Calculated properties

Nb5Se4 in I4/m, (001) surface, 5.1 Å film by HSE06 (remark: doubtful: it includes the strain energy of another functional's geometry) => surface energy per unit area 1.35 J m-2
In5S7 in C2/m, (110) surface, 3.6 Å film by r2SCAN+SOC (remark: doubtful: it includes the strain energy of another functional's geometry) => surface energy per unit area 0.36 J m-2
Mg$_{4}$Ag$_{5}$Sn(110) surface in No. 123, 4.8 Å slab by PET-MAD-S 1.6 (machine-learned potential) => surface energy per unit area 0.77 J m-2
Hf$_{4}$CoAg(110) surface in No. 123, 8.9 Å slab by HSE06 (remark: doubtful: it includes the strain energy of another functional's geometry) => surface energy per unit area 2.04 J m-2
Ba$_{2}$Fe$_{2}$OSe$_{2}$F$_{2}$(100) surface in No. 139, 8.2 Å slab by r2SCAN => surface energy per unit area 0.71 J m-2
Mg2Ni3As in P63/mmc, (10-10) surface, 4.3 Å film by r2SCAN => surface energy per unit area 1.67 J m-2
LaZnPO in P4/nmm, (100) surface, 8.0 Å film by r2SCAN+rVV10 => surface energy per unit area 1.16 J m-2
FeRh$_{4}$Si$_{2}$(0001) surface in No. 166, 13.3 Å slab by PET-OMat-S (machine-learned potential) => surface energy per unit area 1.70 J m-2
Ga3Al2N2P3 in Cm, (010) surface, 3.6 Å film by r2SCAN => surface energy per unit area 0.70 J m-2
Al$_{2}$AsBi(110) surface in No. 122, 6.4 Å slab by TPSS (remark: doubtful: it includes the strain energy of another functional's geometry) => surface energy per unit area 0.55 J m-2
Pt6Ni5Al in C2/m, (100) surface, 6.5 Å film by HSE06 (remark: doubtful: it includes the strain energy of another functional's geometry) => surface energy per unit area 1.48 J m-2
LaYBi$_{2}$(11$\bar{2}$0) surface in No. 166, 9.1 Å slab by PET-OMat-S (machine-learned potential) => surface energy per unit area 0.84 J m-2
Pt in Fm-3m, (001) surface, 9.8 Å film by HSE06 (remark: doubtful: it includes the strain energy of another functional's geometry) => surface energy per unit area 1.96 J m-2 [measured: Pt (Fm-3m): mean surface energy 2.28 J/m² (at the melting point)]
Pt$_{2}$Ni$_{3}$(110) surface in No. 139, 3.8 Å slab by r2SCAN+rVV10 (remark: doubtful: it includes the strain energy of another functional's geometry) => surface energy per unit area 2.56 J m-2
TaVO$_{5}$(100) surface in No. 85, 3.4 Å slab by SevenNet-0 (machine-learned potential) (remark: doubtful: the cell's symmetry or starting geometry may have kept it from a lower structure) => surface energy per unit area 1.33 J m-2
Bi2O2Se in C2/c, (100) surface, 8.3 Å film by vdW-DF2 (remark: doubtful: it includes the strain energy of another functional's geometry) => surface energy per unit area 0.32 J m-2
CoSn$_{4}$(001) surface in No. 142, 11.5 Å slab by HSE06 (remark: doubtful: it includes the strain energy of another functional's geometry) => surface energy per unit area 0.61 J m-2
Pd$_{4}$Ni$_{2}$Ge$_{2}$Si(010) surface in No. 38, 21.7 Å slab by r2SCAN => surface energy per unit area 1.66 J m-2
Sc$_{2}$RuNi(110) surface in No. 123, 11.2 Å slab by BEEF-vdW (remark: doubtful: it includes the strain energy of another functional's geometry) => surface energy per unit area 1.79 J m-2
MgZnIn(11$\bar{2}$0) surface in No. 187, 6.9 Å slab by LDA (remark: doubtful: it includes the strain energy of another functional's geometry) => surface energy per unit area 0.77 J m-2
ordered In$_{0.5}$Al$_{0.5}$Se(010) surface in No. 9, 4.3 Å slab by BEEF-vdW (remark: doubtful: it includes the strain energy of another functional's geometry) => surface energy per unit area 0.31 J m-2
SrMg$_{2}$O$_{3}$(010) surface in No. 71, 4.1 Å slab by HSE06 => surface energy per unit area 0.91 J m-2
NiAlGe(110) surface in No. 216, 9.9 Å slab by r2SCAN+rVV10 => surface energy per unit area 1.71 J m-2
Cu$_{2}$FeAlO$_{4}$(10$\bar{1}$0) surface in No. 164, 9.8 Å slab by PET-OMat-S (machine-learned potential) => surface energy per unit area 0.81 J m-2
TaTi$_{4}$C$_{5}$(001) surface in No. 87, 6.5 Å slab by r2SCAN+SOC (remark: doubtful: it includes the strain energy of another functional's geometry) => surface energy per unit area 1.78 J m-2
RuPt in R-3m, (11-20) surface, 5.4 Å film by LDA (remark: doubtful: it includes the strain energy of another functional's geometry) => surface energy per unit area 2.86 J m-2
Au3In3Sb in R-3, (0001) surface, 11.2 Å film by MACE-MPA-0 (machine-learned potential) => surface energy per unit area 0.35 J m-2
Ca$_{2}$MgRh$_{3}$(10$\bar{1}$0) surface in No. 194, 14.2 Å slab by HSE06 (remark: doubtful: it includes the strain energy of another functional's geometry) => surface energy per unit area 1.18 J m-2
Ba3Pd2Ga2 in Immm, (100) surface, 8.7 Å film by r2SCAN => surface energy per unit area 0.61 J m-2
V$_{3}$Mo(110) surface in No. 63, 9.8 Å slab by r2SCAN => surface energy per unit area 3.00 J m-2
Au2AgZn4 in R-3m, (0001) surface, 13.8 Å film by r2SCAN => surface energy per unit area 0.91 J m-2
InBi(010) surface in No. 59, 8.5 Å slab by vdW-DF-cx (remark: doubtful: it includes the strain energy of another functional's geometry) => surface energy per unit area 0.60 J m-2